Simulation summary

crystal	system	functional	remark	result
a bilayer of ZrSSe (S-Zr-Se from the bottom) on SnSe2 sliding from AbC AcB to AbC BaC stacking	sites lettered from the bottom, anions in capitals, strained to a common lattice	HSE06-D3(BJ) on r2SCAN+rVV10 geometries	not checked against measurements	change in the electrostatic potential step (vacuum above minus below) -0.1 mV; switchable 2D polarization (half the magnitude of the change in the vertical dipole per area) 0.001 pC/m
antiparallel bilayer of H-WTe2 on SnS2 sliding from AbC AcA to AbC BaB stacking	stacking sequence read from the bottom up, capital letters denote anions, lattice-matched by strain	LDA	not checked against measurements; rough, as the gap is nearly or fully closed	change in the electrostatic potential step (vacuum above minus below) -33.4 mV; switchable 2D polarization (half the magnitude of the change in the vertical dipole per area) 0.148 pC/m; sliding barrier (out of AbC AcA stacking) 50.60 meV per unit cell; sliding barrier per area (out of AbC AcA stacking) 4.663 meV/Å²; sliding barrier (out of AbC BaB stacking) 4.16 meV per unit cell; peak interlayer shear stress (out of AbC AcA stacking) 878 MPa
bilayer of GaSe-type Ga2SSe (Se-Ga-Ga-S from the bottom) on HfS2 sliding from AbC AbbA to AbC BccB stacking	stacking sequence read from the bottom up, capital letters denote anions, lattice-matched by strain	HSE06-D3(BJ) on r2SCAN+rVV10 geometries	not checked against measurements	change in the electrostatic potential step (vacuum above minus below) -8.6 mV; switchable 2D polarization (half the magnitude of the change in the vertical dipole per area) 0.038 pC/m
an antiparallel bilayer of MgCl2 on PtS2 sliding from AbC AcB to AbC BaC stacking	sites lettered from the bottom, anions in capitals, strained to a common lattice	HSE06-D3(BJ) on r2SCAN+rVV10 geometries	not checked against measurements	change in the electrostatic potential step (vacuum above minus below) -34.0 mV; switchable 2D polarization (half the magnitude of the change in the vertical dipole per area) 0.151 pC/m
a bilayer of GaSe-type GaInS2 (S-In-Ga-S from the bottom) on SnSe2 sliding from AbC AccA to AbC BaaB stacking	sites lettered from the bottom, anions in capitals, strained to a common lattice	HSE06-D3(BJ) on r2SCAN+rVV10 geometries	not checked against measurements	change in the electrostatic potential step (vacuum above minus below) -15.7 mV; switchable 2D polarization (half the magnitude of the change in the vertical dipole per area) 0.070 pC/m
bilayer of boron phosphide on WSSe (S-W-Se from the bottom) sliding from AbA Bc to AbA Ca stacking	stacking sequence read from the bottom up, capital letters denote anions, lattice-matched by strain	rev-vdW-DF2	not checked against measurements; only one of the two stackings is stable, so it can't switch	change in the electrostatic potential step (vacuum above minus below) 41.8 mV; switchable 2D polarization (half the magnitude of the change in the vertical dipole per area) 0.185 pC/m
a bilayer of GaSe-type In2SSe (S-In-In-Se from the bottom) on InSe sliding from AbbA BaaB to AbbA CbbC stacking	sites lettered from the bottom, anions in capitals, strained to a common lattice	HSE06-D3(BJ) on r2SCAN+rVV10 geometries	not checked against measurements	change in the electrostatic potential step (vacuum above minus below) 28.6 mV; switchable 2D polarization (half the magnitude of the change in the vertical dipole per area) 0.127 pC/m